Calculated properties

ωB97X-D3(BJ) gives gaseous C2HF3⁻ (doublet, anion of: trifluoroethylene) (remark: the ion is at best metastable) a Hirshfeld spin density on the CH group of 0.40 and a Hirshfeld atomic spin population of the C with no bonded H neighbors of 0.43.